Computed values

- SiI₃At (#31), at a pressure of 4 GPa: HSE06+D3 electron band mass 0.49 m_0
- Sr2CaMgCl8 (Cmmm), +2% biaxial strain in the (100) plane, other dimensions held: TM E_strained − E_unstrained 5.312 meV atom⁻¹, average of the two in-plane principal stresses (tension taken as positive) 1.575 GPa
- IrPt2Al4 (C2/m): r2SCAN (remark: doubtful: it includes the strain energy of another functional's geometry) formation energy -0.75 eV atom⁻¹
- Cr-Hf-Pd compound CrHf₂Pd (#225): LDA (remark: doubtful) avg. Fermi velocity vF 2.436 10⁵ m/s
- BaY2Se3 (P-3m1), C2/m order: PBEsol calculated band gap Eg 0.00 eV
- Cu2SnSiCl12 (P-1): r2SCAN magnetization M 0.12 μB/atom
- Ba₂MgSe₂F₂ (#115): r2SCAN electron band mass 0.39 m_0
- C₆H₈N₂Se₂ (#14): r2SCAN+D3(BJ) volume per atom 11.3 Å^3/atom